First-principles data

Hf2NiP2 in P63/mmc / r2SCAN / number of electrons in occupied 5d states per Hf atom: 3.2 / DOS-weighted average of E − EF over occupied Hf 5d states: -3.71 eV / number of electrons in occupied 3d states per Ni atom: 8.8 / DOS-weighted average of E − EF over occupied Ni 3d states: -2.91 eV / number of electrons in occupied 3p states per P atom: 3.8 / DOS-weighted average of E − EF over occupied P 3p states: -5.01 eV
C14H20N2S2 in P-1 / r2SCAN+rVV10 / number of electrons in occupied 3p states per S atom: 4.1 / occupied S 3p band centre relative to the VBM: -2.02 eV
Cd(SH)I in Pmn21, orthorhombic / r2SCAN+rVV10 / number of electrons in occupied 4d states per Cd atom: 10 / occupied Cd 4d band centre relative to the VBM: -7.95 eV / number of electrons in occupied 1s states per H atom: 0.5 / occupied H 1s band centre relative to the VBM: -5.14 eV / number of electrons in occupied 3p states per S atom: 4.9 / occupied S 3p band centre relative to the VBM: -3.02 eV
NASICON-type AgZr2(PO4)3 / r2SCAN / number of electrons in occupied 2p states per O atom: 5.0 / occupied O 2p band centre relative to the VBM: -3.33 eV